First-principles data

Task: estimate the r²SCAN result for a (0 1 0)-oriented surface of Pt$_3$Pu$_2$ [Cmce] (slab: large).
Answer: CO adsorption energy (r2SCAN) -1.516 eV